Calculated properties

Task: estimate the r2SCAN meta-GGA result for intermetallic Hf3Pd2Zn [P4mm].
Answer: Pd–Zn nearest-neighbor distance 2.67 Å, Hf–Pd nearest-neighbor distance 2.84 Å and Hf–Zn nearest-neighbor distance 2.84 Å

Q: What does r²SCAN+rVV10 give for the strontium manganese arsenide Sr3MnAs3 [Pnma]?
A: The Mn–As nearest-neighbor distance is 2.55 Å and the Sr–As nearest-neighbor distance is 3.03 Å.

Q: What does r2SCAN meta-GGA give for intermetallic Y6Mg5Ag [Cmmm]?
A: The Y–Ag nearest-neighbor distance is 3.20 Å and the Y–Mg nearest-neighbor distance is 3.23 Å.

Q: What does r2SCAN meta-GGA give for the lead copper neptunium sulfide Pb2CuNpS5 [Cmc21]?
A: The Cu–S nearest-neighbor distance is 2.27 Å, the Np–S nearest-neighbor distance is 2.59 Å and the Pb–S nearest-neighbor distance is 2.85 Å.